Simulation summary

| compound | case | method | remark | oxygen-17 quadrupolar coupling C_Q [MHz] |
|---|---|---|---|---|
| amorphous InGaZnO4 of low density (4.75 g/cm³) | O atom (bonded to 2 In, 1 Ga and 1 Zn; 2.52 Å from the defect) at an O vacancy holding two H (charge 0; as two H on metals; the missing O was bonded to 2 In and 1 Ga; nearest metals Ga at 1.7 Å, In at 2.0 Å, In at 2.4 Å, Ga at 3.3 Å and Zn at 3.8 Å) | HSE06 on r2SCAN geometries | such values missed their lab check; a learned potential made the glass | 4.38 |